- GeSb2Te4 in R3m, Pt substituting for Ge, 1 in 4: rVV10 (remark: doubtful: the moment doesn't fit the electron count, so bands are partly filled on this k-mesh) calculated energy gap between occupied and unoccupied states 0.000 eV
- WTi3O8 in Immm, (010) surface, 9.8 Å film: GGA-PBEsol (remark: doubtful) specific surface energy 0.96 J m⁻²
- Sc2Te5S in Cm: DFT-LDA (remark: doubtful: it includes the strain energy of another functional's geometry) excess enthalpy over a mechanical mixture of Cmcm ScTe3 and Cmcm ScS3 44.36 meV per atom
- VW2CN2 in P3m1, Vac_{C} (q = 0) defect, supercell of 24 atoms: PBEsol+DMFT maximum PM-phase persistent d-shell moment 0.204 μB, largest instantaneous d-shell magnetic moment 1.763 μB
- WMo3S2Se6 in Pmm2, vanadium substitutional on Mo (site 2 of 3), substituted fraction x = 1/6: HSE06 hybrid DFT (remark: doubtful: it includes the strain energy of another functional's geometry) energy of substitution 0.12 eV
- CsGeBiBr6 in P312, S_{Br} defect, substituted fraction x = 1/18: GGA-PBEsol total magnetization of the cell 1 μB, maximum site-projected spin moment 0.225 μB
- Hf2SSe3, V_{Hf} (q = 0) defect (site 3 of 3) in a sheet, supercell of 36 atoms: HSE06 hybrid DFT (remark: doubtful) work function 6.16 eV
- Ti3Ir2NiInAl2 in Amm2: HSE06 hybrid DFT calculated band gap 0.00 eV
- Yb5Cu2Cd in Fmmm, Ta_{Yb} defect (3-fold site), substituted fraction x = 1/20: HSE06 hybrid DFT (remark: doubtful: it includes the strain energy of another functional's geometry) energy of substitution 3.24 eV
- Tl5InS4 in C2/m, 2D sheet, 1L: DFT-LDA ionization potential 4.63 eV
- Ag7Te3Se in Cm, Te_{Ag} (q = 0) defect (site 2 of 5), supercell of 33 atoms: HSE06 hybrid DFT density of electronic states g(E) within roughly 0.4 eV on either side of the Fermi level 0.295 states/eV per atom
- Sc6IrTe2 in P-62m: SCAN density of electronic states g(E) within roughly 0.4 eV on either side of the Fermi level 0.977 states/eV per atom
- WCr4Al in F-43m, Co_{Cr} defect, substituted fraction x = 1/16: GGA-PBEsol energy of substitution 0.27 eV
- MgIn2Ga2 in P4/mbm, Hg substituting for In, 1 in 12: GGA-PBEsol density of electronic states g(E) within roughly 0.4 eV on either side of the Fermi level 0.448 states/eV per atom
- Pd3Se4 in R-3m, P_{Se} defect (site 1 of 2), substituted fraction x = 1/16: rVV10 energy of substitution 0.66 eV
- LN-type ZnSnO3, Pd_{Zn} defect, substituted fraction x = 1/8: optB86b-vdW total magnetization of the cell 1.987 μB, maximum site-projected spin moment 1.209 μB